First-principles data

the study of adsorption in HSE06 (starting from r2SCAN's structures) gives the (110) surface of Ta3Si (P42/n) a ΔE_H* (HSE06) of -1.068 eV.

PBEsol gives a neutral Y vacancy in Y5Sb3 (P63/mcm) (Y-rich) a defect formation enthalpy ΔH$_f$ of 1.27 eV.